Formula; Symmetry; Theory; DOS within ~0.4 eV of E_F [states/eV per atom]
orthorhombic YbCo2Si2; No. 69; TM; 0.442